| crystal | case | method | remark | momentum transfer cross-section σmt at a collision energy of 100 eV [Å²] | momentum transfer cross-section σmt at a collision energy of 300 eV [Å²] | momentum transfer cross-section σmt at a collision energy of 1000 eV [Å²] | momentum transfer cross-section σmt at a collision energy of 3000 eV [Å²] |
|---|---|---|---|---|---|---|---|
| single gas-phase pair of neutral Nb and Re atoms | lowest electronic state obtained, classical binary collision, repulsive part of the potential only, energy in the centre-of-mass frame | scalar-relativistic MP2 | not checked against measurements; less sure, as one determinant describes the pair poorly; far from CCSD(T), as second order isn't enough | 4.62 | 3.20 | 1.91 | 1.07 |